ordered Sn₀.₁Ge₀.₈Si₀.₁ (space group R3m), In_Ge defect (site 4 of 8), 1 out of 24
functional: GFN1-xTB (tight binding)
average DOS within approximately ±0.4 eV of the Fermi level: 0.174 states/eV per atom

MgRh₃B (space group Amm2)
functional: DFT-PBEsol
average DOS within approximately ±0.4 eV of the Fermi level: 0.641 states/eV per atom

MgSc3Pd12 (space group P4/mmm), neutral Pd vacancy (site 2 of 5), 32-atom cell
functional: DFT-PBEsol
average DOS within approximately ±0.4 eV of the Fermi level: 0.737 states/eV per atom

Sr₂AgZn₄Ga₃ (space group P4̄m2), Ag_Ga⁰ defect (5-fold site), 30 atoms/cell
functional: optB88-vdW
average DOS within approximately ±0.4 eV of the Fermi level: 0.414 states/eV per atom

Nb3AgHg (space group Fmm2)
functional: HISS
average DOS within approximately ±0.4 eV of the Fermi level: 0.397 states/eV per atom
excess enthalpy over a mechanical mixture of I4/mmm Nb₃Ag₂ and I4/mmm Nb₃Hg₂: -30.12 meV per atom

TiAuIn₂ (space group P4/mmm), Ga_In defect, 1 out of 16
functional: HISS
average DOS within approximately ±0.4 eV of the Fermi level: 0.440 states/eV per atom

Ti₃Fe (space group C2/m)
functional: DFT-PBEsol
average DOS within approximately ±0.4 eV of the Fermi level: 1.028 states/eV per atom

BaAuZn₂Ge (space group I4mm), Ag_Au defect, 1 out of 5
functional: DFT (LDA)
average DOS within approximately ±0.4 eV of the Fermi level: 0.387 states/eV per atom

Sc₂ZrS₃ (space group P6₃/mmc), Sᵢ⁰ defect, 36 atoms/cell
functional: DFT (r2SCAN)
average DOS within approximately ±0.4 eV of the Fermi level: 0.472 states/eV per atom

Y₂AuIn₈ (space group P4/mmm)
functional: DFT-PBEsol
average DOS within approximately ±0.4 eV of the Fermi level: 0.412 states/eV per atom

Fe₂CoNi₅ (space group Cmmm)
functional: DFT (LDA)
average DOS within approximately ±0.4 eV of the Fermi level: 0.893 states/eV per atom
spin polarisation near the Fermi level: -50.37 %
largest atomic spin magnetic moment: 2.783 Bohr magnetons

Sr₂Au₃ZnGa₄ (space group P4̄m2)
functional: hybrid DFT (HSE06)
average DOS within approximately ±0.4 eV of the Fermi level: 0.381 states/eV per atom

HfTi2Ni2Si3 (space group Pm), neutral Ni vacancy (3-fold site), 32-atom cell
functional: BEEF-vdW
average DOS within approximately ±0.4 eV of the Fermi level: 0.817 states/eV per atom

CaPtZnAl₂ (space group I4mm), Mg_Zn defect, 1 out of 9
functional: DFT (LDA)
average DOS within approximately ±0.4 eV of the Fermi level: 0.492 states/eV per atom

layered perovskite Sr₂RuO₄, Cl_O defect (next to 1 Ru), 1 out of 20
functional: hybrid DFT (HSE06)
average DOS within approximately ±0.4 eV of the Fermi level: 0.282 states/eV per atom

Mn5Si3-type Y₅Si₃
functional: DFT (r2SCAN)
average DOS within approximately ±0.4 eV of the Fermi level: 0.563 states/eV per atom

HfTiTe4 (space group P2/m), In substituting for Hf, 1 in 4
functional: optB88-vdW
average DOS within approximately ±0.4 eV of the Fermi level: 0.452 states/eV per atom

La₂Ni₄GaSi₃ (space group P4̄m2), V_Si⁰ defect (4-fold site), 30 atoms/cell
functional: DFT-PBEsol
average DOS within approximately ±0.4 eV of the Fermi level: 0.774 states/eV per atom

MgYLuNi9 (space group R3m)
functional: optB88-vdW
average DOS within approximately ±0.4 eV of the Fermi level: 1.018 states/eV per atom
spin polarisation near the Fermi level: -13.09 %
largest atomic spin magnetic moment: 0.181 Bohr magnetons

Zr3Hf2TiGe2P (space group Amm2)
functional: mBEEF
average DOS within approximately ±0.4 eV of the Fermi level: 0.411 states/eV per atom
excess enthalpy over a mechanical mixture of P6̄2m Zr₃Ti₃Ge₂P and P6̄2m Zr₃Hf₃Ge₂P: 5.529 meV per atom

Sr2Pt4NiGe3 (space group P-4m2), Ga substituting for Pt (site 2 of 3), 12.5% Ga
functional: DFT-PBEsol
average DOS within approximately ±0.4 eV of the Fermi level: 0.699 states/eV per atom

Y2Au3Zn4Al (space group C222), Cd substituting for Au (8-fold site), 1 in 9
functional: SG4
average DOS within approximately ±0.4 eV of the Fermi level: 0.468 states/eV per atom

Hf₄GeC₂S (space group P6̄m2), V_Hf⁰ defect (site 2 of 2), 32 atoms/cell
functional: rMS-RPBEl
average DOS within approximately ±0.4 eV of the Fermi level: 0.274 states/eV per atom

Hf₂MnIr (space group P4/mmm), Co_Ir defect, 1 out of 8
functional: DFT (r2SCAN)
average DOS within approximately ±0.4 eV of the Fermi level: 0.387 states/eV per atom
spin polarisation near the Fermi level: 11.48 %
cell spin magnetic moment: 1.018 Bohr magnetons
largest atomic spin magnetic moment: 1.511 Bohr magnetons